According to hybrid DFT (HSE06), Sc4SbTe4 in No. 12 has a density of states N(E) averaged over approximately EF ± 0.4 eV of 0.285 states/eV per atom.
At the rev-vdW-DF2 level, a silver atom occupying an indium lattice site (AgIn) in Mg6PtIn2 in No. 157 (1 in 12) shows a density of states N(E) averaged over approximately EF ± 0.4 eV of 0.339 states/eV per atom.
According to HSE03, a neutral missing selenium atom (VSe) (site 9 of 9) in ordered PtS0.2Se1.8 in No. 156 (60-atom cell) has a density of states N(E) averaged over approximately EF ± 0.4 eV of 0.167 states/eV per atom.
According to DFT (LDA), the (101) surface of NbSn2 in I4/mcm (8.6 Å film) has a density of states N(E) averaged over approximately EF ± 0.2 eV of 0.625 states/eV per atom.
At the DFT (r2SCAN) level, the (010) facet of Pd3Au4 in No. 71 (3.9 Å film) shows a WF of 5.19 eV.
According to r²SCAN+D3(BJ), Hf3SSe2Te3 in No. 146 has a mean atomic volume of 27.5 Å³/atom.
At the DFT (PBEsol) level, the (101) surface of Ta4RhCo in P4/mcc (5.8 Å film) shows a surface energy γ of 2.91 J/m².
According to DFT (r2SCAN), a copper atom occupying a cobalt lattice site (Cu(Co)) in TiVMoCo in No. 99 (1 in 8) has a density of states N(E) averaged over approximately EF ± 0.4 eV of 0.899 states/eV per atom.